Calculated properties

C22H30N12O8Zn (P-1) by r2SCAN+rVV10 => average Bader charge of Zn 1.39 e, average Bader charge of C 0.59 e, average Bader charge of O -1.25 e, average Bader charge of N -0.93 e, average Bader charge of H 0.23 e
RbNa2PuF6 (R3) by r2SCAN+U => average Bader charge of Rb 0.90 e, average Bader charge of Na 0.90 e, average Bader charge of Pu 2.28 e, average Bader charge of F -0.83 e